## CsSc$_{16}$Te$_{20}$ (space group C2/m, monoclinic)
r2SCAN+rVV10 results
elongation of the equilibrium shape: 1.07
flatness of the equilibrium shape: 1.2
share of the equilibrium shape on its main form of face: 33 %
mean surface energy of the equilibrium shape: 0.65 J/m²
formation energy of a 5 nm particle: -1.284 eV per atom
sphericity of the equilibrium shape: 0.90

## Ba$_7$Ir$_2$O$_{13}$ (space group P1, triclinic)
r²SCAN results
bulk modulus: 59 GPa

## Hf3ZrO6 (space group Cmm2), (201) surface
LDA results
surface energy: 1.86 J/m²

## Co2Ga2SnGe (space group R3m)
GGA-PBEsol results
net moment: 0.00 μB per atom

## Sr8Sn7AsO24 (space group P1), (201) surface
r²SCAN results
surface energy: 1.30 J/m²

## C$_{16}$Hf$_{16}$Sb$_8$Ta$_4$Tl (space group C2/m, monoclinic)
r2SCAN+rVV10 results
density: 10.71 g/cm³
energy above competing phases: 36 meV/atom
cohesive energy: 7.26 eV/atom
states at Fermi level: 0.23 per eV per atom

## LiDyTe2 (space group R-3m)
r2SCAN+rVV10 results
remark: 4f moments left out
net moment: 0.00 μB per atom

## Br$_{12}$LiRhSc$_6$ (space group R$\bar{3}$, rhombohedral)
r2SCAN+rVV10 results
net moment: 0.00 μB per atom